{"formula": "interstitial O in amorphous InGaZnO4 (cooled at 3 K/ps)", "case": "at a site where it rests at charge 0 as a peroxide ion, with O bonded to In at 2.19 Å, In at 2.22 Å, Zn at 2.26 Å, and O bonded to Ga at 2.10 Å, Zn at 2.11 Å", "xc": "r²SCAN", "remark": "a learned potential made the glass; not checked against measurements, and a related check on crystals missed; a single hole may be bound too weakly; one site in one model", "effective correlation energy U_eff [eV]": -0.19}
{"formula": "O interstitial in amorphous In-Ga-Zn-O (In:Ga:Zn = 1:3:2)", "case": "at a site where it rests at charge 0 as a peroxide ion, with O bonded to Ga at 1.87 Å, Zn at 2.13 Å, In at 2.46 Å, and O bonded to In at 2.18 Å, In at 2.26 Å", "xc": "HSE06 (relaxed in HSE06)", "remark": "a learned potential made the glass; not checked against measurements, and a related check on crystals missed; one site in one model", "effective correlation energy U_eff [eV]": -0.72}
{"formula": "Ga vacancy near the interface of Al2O3 on GaN(0001)", "case": "GaN (0001) Ga-face against Al₂O₃, interface 1, 6.1 Å into GaN, site bonded to 4 N", "xc": "r²SCAN", "remark": "one site in one model; the defect moves or rebonds away from this site; the same calculation in HSE06 missed its lab check", "effective correlation energy U for defect charge q = +3 [eV]": 0.82}
{"formula": "O interstitial in amorphous In₂O₃", "case": "where at net charge 0 the defect is a peroxide dumbbell, its two O ends bound to In at 2.17/2.46/2.46 Å and 2.12/2.22 Å respectively", "xc": "HSE06 (relaxed in HSE06)", "remark": "a learned potential made the glass; not checked against measurements, and a related check on crystals missed; one site in one model; includes a lasting rearrangement of the glass", "effective correlation energy U_eff [eV]": -0.90}